{"formula": "the reaction AlH(iPr-amd)* → Al(iPr-amd)* + H* on Al/Cu-terminated θ-CuAl2(101)", "case": "iPr-amd: N,N'-diisopropylacetamidinate", "xc": "RPBE//rev-vdW-DF2", "energy barrier for the surface reaction from the adsorbed initial state [eV]": 0.38}
{"formula": "half-monolayer (2×1) phase of O in triply coordinated sites on W(110)", "case": "surface W atom (bonded to 2 O and 10 W, and to N of the adsorbate; 1.0 Å below the adsorbate-free surface's top heavy atom) beside the adsorbed product of the step Ti(NMe2)4 → Ti(NMe2)3* + NMe2*, coverage 0.88 per nm²", "xc": "r2SCAN ΔSCF on r2SCAN+rVV10 geometries", "remark": "its lab check passed, but had no case like this; the product may have lower forms", "W 4f7/2 core-level binding energy relative to EF (calibrated against one experimental peak) [eV]": 31.90, "W 4f7/2 chemical shift referenced to the substrate's own W 4f7/2 line [eV]": 0.50, "W 4f7/2 initial-state shift vs. the substrate line [eV]": 0.53, "final-state contribution to the W 4f7/2 core-level shift relative to the substrate peak [eV]": -0.03}
{"formula": "bare Au(111) substrate", "case": "ordered monolayer of the thiol C11H22S (R-SH → RS* + ½ H2, R = undec-10-enyl), 5.49 molecules per nm², 2 per cell", "xc": "BEEF-vdW on rev-vdW-DF2 geometries", "remark": "not checked against measurements; without the herringbone reconstruction", "bare-surface work function Φ0 [eV]": 5.37}
{"formula": "amorphous HfO2 on amorphous InGaZnO4", "case": "Ga atom (bonded to 4 O at 1.93 to 2.12 Å; 1.5 Å from the defect's centre; 1.8 Å into the amorphous InGaZnO4 from the interface) at an O vacancy (charge 0; 0.9 Å into the amorphous InGaZnO4 from the interface) in a stack", "xc": "HSE06", "remark": "one small model of the interface", "net charge on Ga from ground-state IAO population analysis [e]": 0.65}
{"formula": "hexagonal BeO (beryllium oxide)", "sg": "P6_3mc, no. 186", "case": "wurtzite structure, in tension along [2-1-10], other stresses relaxed", "xc": "r²SCAN", "lateral strain in the [0001] direction at 15% elongation [%]": -2.3, "lateral strain in the [0001] direction at 17.5% elongation [%]": -2.7, "lateral strain in the [0001] direction at 20% elongation [%]": -3.2}
{"formula": "α-Al2O3", "sg": "R-3c", "case": "Bi on Al's site, net spin 0 μB at charge 0 and 1 μB at charge -1", "xc": "HISS", "remark": "such barriers missed their lab check, and real ones can be far lower", "classical electron-capture energy barrier from the crossing of the configuration-coordinate curves, initial charge 0 [eV]": 0.00, "Marcus barrier for electron capture in charge state 0 [eV]": 0.00}
{"formula": "clean (100)-oriented TiN surface", "case": "C atom (bonded to H and 2 C; one of 4 alike) of intact adsorbed benzotriazole, coverage 0.86 per nm²", "xc": "PBEsol ΔSCF on r2SCAN+rVV10 geometries", "remark": "not checked against measurements", "core-level C 1s binding-energy shift (relative to C bonded to H and 2 C in gaseous benzotriazole, a mean over 4 such atoms, after adding the adsorbate-free surface's work function) [eV]": -3.19}
{"formula": "GaN (10-10) surface, otherwise clean", "case": "reaction In(CH3)2* + H* → InCH3* + CH4(g) (elimination from an adsorbed fragment; the group's CH3 leaves with the other site's H) at two bonded surface atoms (Ga-H and N-In(CH3)2), 1.32 nm² cell", "xc": "r2SCAN+rVV10", "remark": "the surface rearranged as it relaxed", "R(C-H) in the transition-state geometry, new bond [angstrom]": 1.35, "TS bond length of the In–C bond that is cleaved [angstrom]": 2.46, "TS bond length of the Ga–H bond that is cleaved [angstrom]": 1.96, "lower bound on the imaginary frequency of the transition state [1/cm]": 1131}
{"formula": "amorphous phase of In-Ga-Zn-O with 2:1:3 cation stoichiometry", "case": "O atom (of a hydroxyl; neighbours Zn at 2.00 Å (which has 4 O), Zn at 2.04 Å (4 O), In at 2.46 Å (6 O); H at 0.995 Å; 1.0 Å from the defect) at interstitial H (charge +1; as a hydroxyl; nearest metals Zn at 2.5 Å, Zn at 2.5 Å, Zn at 2.6 Å, In at 2.7 Å and In at 3.2 Å)", "xc": "LAK with a full core hole on r2SCAN geometries", "remark": "such values missed their lab check; a learned potential made the glass; includes a lasting rearrangement of the glass", "O K-edge absorption onset shift relative to the same atom without the defect [eV]": 2.01, "shift in the center of gravity of the O K-edge absorption relative to the same atom without the defect [eV]": 1.23}
{"formula": "O(2×2)/Ru(0001) surface with hcp-site O at 1/4 ML coverage", "case": "N atom (bonded to 2 C and Mo, and to Ru of the surface; one of 2 alike) of intact adsorbed Mo(NtBu)2(NMe2)2, coverage 0.57 per nm²", "xc": "RPBE ΔSCF on r2SCAN+rVV10 geometries", "remark": "its lab check passed, but had no case like this", "N 1s core-level binding energy relative to EF (calibrated against one experimental peak) [eV]": 398.03}
{"formula": "gaseous ZrF4(NHMe2)", "case": "name: (dimethylamine)tetrafluorozirconium", "xc": "binary-encounter-Bethe (BEB) theory on G0W0 levels//ωB97X-D3(BJ)", "remark": "not checked against measurements", "electron-impact total ionization cross section (TICS) at 100 eV [Å²]": 16.4, "electron-impact total ionization cross section (TICS) at 200 eV [Å²]": 14.4, "electron-impact total ionization cross section (TICS) at 500 eV [Å²]": 9.09, "electron-impact total ionization cross section (TICS) at 1000 eV [Å²]": 5.69}
{"formula": "O vacancy in the near-interface region of SiO2 on strained Si0.75Ge0.25(001) (matched to Si)", "case": "2.0 Å into the amorphous SiO2 from interface 1, total charge 0, reaction: Si-Si + NH3 → Si-NH2 + H-Si", "xc": "HISS", "remark": "one path at one site in one model; an end point may not be fully relaxed; the path dips below its end; not checked against measurements", "reaction energy [eV]": -0.23}
{"formula": "an O vacancy with added N near the interface of orthorhombic Hf0.5Zr0.5O2(100) on amorphous Al2O3", "case": "0.7 Å into the amorphous Al2O3 from interface 1", "xc": "HSE06", "remark": "one site in one model; the passivant doesn't stay bonded at the defect; this method missed its lab check", "isotropic 14N hyperfine parameter at the most spin-polarized atom in charge state +4 [MHz]": 45.6}
{"formula": "reaction Co(acac)2(g) + 2 SiH3CH3(g) → CoSi2(s) + 8/5 CH2CCCCH2(g) + 4 CO(g) + 49/5 H2(g)", "case": "acac: acetylacetonate", "xc": "optB88-vdW//rev-vdW-DF2", "remark": "this method missed its lab check, putting depositions too far uphill", "E_elec(products) − E_elec(reactants) [eV]": 12.05, "ΔG at 200 °C with each gas at 1 bar [eV]": 2.15, "ΔG at 300 °C with each gas at 1 bar [eV]": 0.49, "ΔG at 400 °C with each gas at 1 bar [eV]": -1.20}
{"formula": "gas-phase protolysis MgCp2 + HI → MgCpI + CpH", "xc": "ωB97X-D3(BJ)", "length of the first reactant's magnesium–carbon bond undergoing reaction [angstrom]": 2.32, "Mayer bond index for the Mg-C bond that reacts in the first reactant": 1.33, "Hirshfeld charge of Mg in the first reactant [e]": 0.49, "d(H–I) of the reacting bond in the second reactant [angstrom]": 1.61, "Mayer's bond order for the reacting hydrogen-iodine bond in the second-listed reactant": 0.99}
{"formula": "amorphous In-Zn-O with In:Zn = 1:2", "case": "Zn atom (bonded to 4 O; 2.24 Å from the defect) at an O vacancy (charge +2; the missing O was bonded to 1 In and 3 Zn; nearest metals Zn at 1.6 Å, Zn at 2.2 Å, Zn at 2.2 Å, In at 3.2 Å and In at 3.3 Å)", "xc": "r²SCAN", "remark": "not checked against measurements; a learned potential made the glass; includes a lasting rearrangement of the glass; without the cell's charged background, about 0.2 eV higher per unit of positive charge; with the core hole its sign may differ", "initial-state Zn 1s core-level shift (CLS) from the mean Zn binding energy in the defect-free film [eV]": -0.07, "initial-state zinc 1s core-electron binding energy minus that of the same atom without the defect [eV]": -0.09}
{"formula": "carbon interstitial close to the amorphous HfO2/amorphous In3GaZn2O8 interface", "case": "0.9 Å into the amorphous In3GaZn2O8 from interface 2, bonded to 3 O at charge +4, bonded to 1 In + 2 O at charge +2", "xc": "HSE06", "remark": "one site in one model; one charge is only metastable; the glass itself may hold the carrier; includes a wider rearrangement of the stack; not converged with the cell's size; its depth differs with its charge; this method missed its lab check; includes rebonding", "ΔQ = (Σ mi ΔR_i²)^½ between charge states +4 and +2 [amu^½ Å]": 38.2}
{"formula": "gas-phase adduct of RuO(NH2)F3 with NH3 preceding protonolysis to RuO(NH2)2F2 and HF", "case": "singlet", "xc": "ωB97M-V//ωB97X-D3(BJ)", "remark": "not checked against measurements", "ΔH(298 K) relative to separated reactants [kJ/mol]": -70.0}
{"formula": "amorphous Ga-Zn oxide (Ga:Zn = 1:5)", "case": "O atom (bonded to 4 Zn; 2.88 Å from the defect) at interstitial H (charge -1; as H on metal; nearest metals Zn at 1.7 Å, Zn at 1.7 Å, Ga at 2.9 Å, Zn at 3.2 Å and Zn at 3.2 Å)", "xc": "LAK on r2SCAN geometries", "remark": "such values missed their lab check; a learned potential made the glass; usually not the lowest form at this charge", "¹⁷O quadrupole coupling C_Q (eQV_zz/h) [MHz]": -2.26}
{"formula": "zinc-blende-type ZnO alloyed with Na and B at cation fractions of 4.17% and 4.17%, respectively", "case": "stress-free, one quasi-random Zn44Na2B2O48 cell", "xc": "r²SCAN", "remark": "not checked against measurements", "relative energy with respect to the wurtzite phase [meV per formula unit]": 23.9}
{"formula": "O vacancy with added NH near the interface of SiO2 on the polar faces of GaN", "case": "0.7 Å into the amorphous SiO2 from interface 1, the Ga face, (0001), of GaN against SiO2", "xc": "HSE06", "remark": "one site in one model; not checked against measurements", "binding energy (positive if bound) relative to a free NH radical, charge +2 before and after [eV]": 2.98, "binding energy (positive if bound) relative to a free NH radical, charge +1 before and after [eV]": 4.95, "binding energy (positive if bound) relative to a free NH radical, charge 0 before and after [eV]": 6.28, "Eb(NH) relative to the isolated NH radical, Eb > 0 if bound, EF = EV of GaN [eV]": 2.98, "binding energy (positive if bound) relative to a free NH radical, Fermi level at mid-gap of GaN [eV]": 5.97, "binding energy (bound if positive) w.r.t. the free NH radical, n-type limit with EF at the CBM of GaN [eV]": 6.28}
{"formula": "alpha-quartz silica", "sg": "P3_221, no. 154", "case": "P substituting for O, charge +1, C1 symmetry, atom: the defect's P, with 2 Si as neighbours", "xc": "r²SCAN", "remark": "the ground state's spin is unsure", "∠(Si–P–Si) [degrees]": 122}
{"formula": "F/Si(100)-(2×1) with F-Si-Si-F dimers", "case": "etch step (*Si)SiF3 + Br2(g) → *SiBr + SiBrF3(g) (Br2 breaking the last Si-Si back bond; once the site has reacted with 2 F2), 1.18 nm² cell", "xc": "RPBE//r2SCAN+rVV10", "remark": "not checked against measurements; may include the relief of strain in an etched pit", "relative energy of the separated products (separated reactants = 0) [eV]": -2.46}
{"formula": "product complex of the gas-phase ligand exchange Rh(Me-amd)(CO)2 + Zn(C2H5)2 → Rh(C2H5)(CO)2 + Zn(Me-amd)(C2H5)", "case": "singlet; Me-amd: N,N'-dimethylacetamidinate", "xc": "ωB97X-D3(BJ)", "r(Zn–N) for the bond made in the reaction [angstrom]": 1.96, "Zn-N MBO (bond formed on reaction)": 0.69}